First-principles data

## NaRhSe2 (space group P-3m1)
DFT-r2SCAN results
elastic tensor component C11: 132 GPa
elastic tensor component C12: 46.2 GPa
elastic tensor component C13: 35.9 GPa
elastic tensor component C33: 78.1 GPa
elastic tensor component C44: 28.1 GPa
elastic tensor component C14: -1.0 GPa

## C13H10BrNO (space group P-1)
r²SCAN+rVV10 results
elastic tensor component C11: 25.4 GPa
elastic tensor component C12: 12.3 GPa
elastic tensor component C13: 6.2 GPa
elastic tensor component C22: 15.9 GPa
elastic tensor component C23: 5.4 GPa
elastic tensor component C33: 40.3 GPa

## HoNiSi2 (space group Cmcm)
DFT-r2SCAN results
elastic tensor component C44: 93.8 GPa
elastic tensor component C55: 75.2 GPa
elastic tensor component C66: 83.0 GPa

## VCo2Zn (space group P4/mmm)
DFT-r2SCAN results
elastic tensor component C11: 280 GPa
elastic tensor component C12: 144 GPa
elastic tensor component C13: 133 GPa
elastic tensor component C33: 226 GPa
elastic tensor component C44: 125 GPa
elastic tensor component C66: 131 GPa

## La2Pd3AgGa4 (space group P-4m2)
DFT-r2SCAN results
elastic tensor component C11: 146 GPa
elastic tensor component C12: 62.9 GPa
elastic tensor component C13: 94.1 GPa
elastic tensor component C33: 124 GPa
elastic tensor component C44: 31.5 GPa
elastic tensor component C66: 4.6 GPa

## Ca2FeRhO6 (space group P-1)
r²SCAN+U results
elastic tensor component C45: 9.6 GPa
elastic tensor component C46: 9.6 GPa
elastic tensor component C56: 7.9 GPa

## C6H6BFO2 (space group P21/c)
r²SCAN+rVV10 results
elastic tensor component C46: 1.9 GPa

## Ag3Hg2In3Te8 (space group P-4)
r²SCAN+rVV10 results
elastic tensor component C16: 0.0 GPa

## Tb3OsO7 (space group Cmcm)
DFT-r2SCAN results
elastic tensor component C11: 302 GPa
elastic tensor component C12: 112 GPa
elastic tensor component C13: 128 GPa
elastic tensor component C22: 217 GPa
elastic tensor component C23: 64.3 GPa
elastic tensor component C33: 327 GPa

## Fe5Ni6Ga (space group Immm)
DFT-r2SCAN results
elastic tensor component C11: 235 GPa
elastic tensor component C12: 163 GPa
elastic tensor component C13: 143 GPa
elastic tensor component C22: 283 GPa
elastic tensor component C23: 158 GPa
elastic tensor component C33: 230 GPa

## C5H4NO3PSn (space group P2_1/c)
r²SCAN+rVV10 results
elastic tensor component C44: 10.0 GPa
elastic tensor component C55: 15.8 GPa
elastic tensor component C66: 6.1 GPa
elastic tensor component C15: -2.3 GPa
elastic tensor component C25: 3.1 GPa
elastic tensor component C35: -7.1 GPa

## Tl4Ta2S11 (space group P-1)
r²SCAN+rVV10 results
elastic tensor component C24: 1.2 GPa
elastic tensor component C25: 2.7 GPa
elastic tensor component C26: -3.9 GPa
elastic tensor component C34: 1.6 GPa
elastic tensor component C35: -4.8 GPa
elastic tensor component C36: 1.6 GPa

## Y5Zn2Al (space group I4/mcm)
DFT-r2SCAN results
elastic tensor component C11: 90.4 GPa
elastic tensor component C12: 35.4 GPa
elastic tensor component C13: 46.0 GPa
elastic tensor component C33: 64.8 GPa
elastic tensor component C44: 26.9 GPa
elastic tensor component C66: 29.5 GPa

## P2Se7 (space group P-1)
r²SCAN+rVV10 results
elastic tensor component C44: 10.8 GPa
elastic tensor component C55: 10.5 GPa
elastic tensor component C66: 11.0 GPa
elastic tensor component C14: -1.8 GPa
elastic tensor component C15: 0.4 GPa
elastic tensor component C16: 3.8 GPa

## C2H6BiN9OS (space group P-1)
r²SCAN+rVV10 results
elastic tensor component C24: 1.1 GPa
elastic tensor component C25: -0.9 GPa
elastic tensor component C26: 3.4 GPa
elastic tensor component C34: -6.1 GPa
elastic tensor component C35: -2.1 GPa
elastic tensor component C36: -0.3 GPa

## HfTaNb4 (space group C2/m)
DFT-r2SCAN results
elastic tensor component C11: 208 GPa
elastic tensor component C12: 133 GPa
elastic tensor component C13: 141 GPa
elastic tensor component C22: 236 GPa
elastic tensor component C23: 116 GPa
elastic tensor component C33: 218 GPa

## ilmenite-type NiMnO3
r²SCAN+U results
elastic tensor component C11: 374 GPa
elastic tensor component C12: 138 GPa
elastic tensor component C13: 132 GPa
elastic tensor component C33: 311 GPa
elastic tensor component C44: 104 GPa
elastic tensor component C14: -0.6 GPa

## LaAlTe2 (space group Pm)
r²SCAN+rVV10 results
elastic tensor component C46: 1.5 GPa

## CsVP2S7 (space group C2)
DFT-r2SCAN results
elastic tensor component C44: 2.6 GPa
elastic tensor component C55: 7.5 GPa
elastic tensor component C66: 19.2 GPa
elastic tensor component C15: 0.5 GPa
elastic tensor component C25: -3.0 GPa
elastic tensor component C35: 0.4 GPa

## C9H9N3O4 (space group P-1)
r²SCAN+rVV10 results
elastic tensor component C11: 19.4 GPa
elastic tensor component C12: 8.5 GPa
elastic tensor component C13: 8.4 GPa
elastic tensor component C22: 32.8 GPa
elastic tensor component C23: 16.2 GPa
elastic tensor component C33: 36.8 GPa

## PtI3 (space group C2/c)
r²SCAN+rVV10 results
elastic tensor component C44: 19.8 GPa
elastic tensor component C55: 15.2 GPa
elastic tensor component C66: 14.1 GPa
elastic tensor component C15: 1.6 GPa
elastic tensor component C25: -1.1 GPa
elastic tensor component C35: 3.4 GPa

## BaYAuSe3 (space group Cmcm)
r²SCAN+rVV10 results
elastic tensor component C11: 107 GPa
elastic tensor component C12: 40.7 GPa
elastic tensor component C13: 23.7 GPa
elastic tensor component C22: 79.2 GPa
elastic tensor component C23: 32.9 GPa
elastic tensor component C33: 102 GPa

## Co2Mn3Fe(PO4)6 (space group P1)
r²SCAN+U results
elastic tensor component C45: 3.9 GPa
elastic tensor component C46: -2.7 GPa
elastic tensor component C56: 19.6 GPa

## FeGa2GeO6 (space group C2/c)
r²SCAN+U results
elastic tensor component C44: 86.9 GPa
elastic tensor component C55: 73.5 GPa
elastic tensor component C66: 49.2 GPa
elastic tensor component C15: 7.2 GPa
elastic tensor component C25: 27.6 GPa
elastic tensor component C35: -15.7 GPa